First-principles data

formula; symmetry; system; method; remark; formation enthalpy [eV per atom]; measured
Ta6WB7; C2/m; -; SCAN; doubtful: it includes the strain energy of another functional's geometry; -0.6; -
MoTiSe₄; P3̄m1; -; optB86b-vdW; doubtful: it includes the strain energy of another functional's geometry; -0.8; -
RuCoNiGe6; C2/m; -; PBEsol; -; -0.2; -
SiGe₃; P3m1; -; LDA; -; 0.0; -
phenacite-type Ge₃N₄; -; -; TPSS; doubtful: it includes the strain energy of another functional's geometry; 0.0; Ge3N4 (phase not stated): formation enthalpy -15.1 kcal/mol (298 K)
Ta₂Se₅; I4/mmm; -; PBEsol; -; -0.1; -
LaCa₃Ge₈; P4̄m2; -; PW91; doubtful: it includes the strain energy of another functional's geometry; -0.5; -
Pb2ZrTiO6; P4mm; -; PBEsol; doubtful: it includes the strain energy of another functional's geometry; -2.5; -
Pb₂CoMnGd₂; P4̄m2; -; MACE-MPA-0 (machine-learned potential); -; -0.2; -
Nb₂Ta₂HfN₅; I4/mmm; -; PET-OMAD-S (machine-learned potential); -; -1.3; -
Ti2Nb2VN5; I4mm; -; PET-OMat-S (machine-learned potential); -; -1.3; -
IrCo2Si6; P-3m1; -; PBE; doubtful: it includes the strain energy of another functional's geometry; -0.4; -
CuNi₂Co; R3m; -; PBEsol; -; 0.0; -
FeAu₂ScO₄; P3̄m1; -; PBE; not the ground state; -1.5; -
Ge₂Sn₂SeTe₃; P4/mmm; -; MACE-MPA-0 (machine-learned potential); -; -0.2; -
PtNbSi₂; Pmmm; -; PBE; -; -0.5; -
SnAu₆Ge; Pmm2; -; PBEsol; doubtful: it includes the strain energy of another functional's geometry; 0.0; -
Hg₃Ag₇HfCa; Pm; -; MACE-MPA-0 (machine-learned potential); -; -0.1; -
InSbSTe₂; -; two-dimensional (2D) nanosheet; LDA; doubtful: it includes the strain energy of another functional's geometry; -0.1; -
SnGe3SSe3; Pm; -; rev-vdW-DF2; -; -0.3; -
Al₄NAs₃; Cmmm; -; PBE; -; -0.1; -
In₈As₅Sb₃; Cm; -; vdW-DF-cx; -; -0.1; -
Sn₂Ge₂S₃Te; -; two-dimensional (2D) nanosheet; LDA; doubtful: it includes the strain energy of another functional's geometry; -0.2; -
ilmenite SnZnO₃; -; -; PBE; doubtful: it includes the strain energy of another functional's geometry; -1.5; -